Simulation summary

According to r²SCAN+rVV10, Al2Te2S [No. 20] has a density ρ of 3.97 g cm⁻³, a formation energy with respect to competing phases of 48 meV per atom and a cohesive energy (E_coh) of 3.83 eV atom⁻¹. According to r²SCAN+rVV10, Bi2S3 [P63mc] has a calculated smallest direct bandgap minus fundamental bandgap of an isolated layer of 0.35 eV, an isolated-layer ionization energy IE (work function if metallic) of 6.65 eV, a vacuum level offset ΔE_vac between the two sides of an isolated layer of 0.00 eV, a calculated bandgap difference ΔEg (isolated layer minus bulk crystal) of 0.39 eV and a 2D magnetization M2D of a freestanding layer of 0 μB per nm². At the DFT (r2SCAN) level, a (321)-oriented surface of Pt7Ge (platinum germanide) [No. 107] shows a surface formation energy of 1.7 J/m^2. At the r²SCAN+rVV10 level, ScGeSe3 [No. 162] shows a formation energy of -1.1 eV atom⁻¹.